First-principles data

1. AlVTe4 (P2/m), sheet, 2 layers: PBE+D3(BJ) (remark: doubtful) magnetic moment 0.23 μB/atom
2. TiNbO$_4$ (100) surface (I$\bar{4}$m2, tetragonal), thickness t = 7.8 Å: BLYP magnetic moment 0.00 μB/atom
3. Ti$_5$NiBPb$_2$ (Amm2, orthorhombic): LDA magnetic moment 0.00 μB/atom
4. dhcp Co (P63/mmc), (0001) surface, 9.9 Å film: PBE magnetic moment 1.61 μB/atom
5. CoNi$_2$O$_3$ (10$\bar{1}$0) surface (P$\bar{3}$m1, trigonal), thickness t = 5.0 Å: PBEsol magnetic moment 0.48 μB/atom
6. MnFe$_2$Ni$_3$ (Pmmm, orthorhombic): PBEsol magnetic moment 1.40 μB/atom
7. HfVO$_4$ (Cmmm, orthorhombic): r2SCAN+D3(BJ) magnetic moment 0.17 μB/atom
8. Fe$_4$B$_3$ (001) surface (C2/c, monoclinic), thickness t = 3.7 Å: PBE magnetic moment 1.01 μB/atom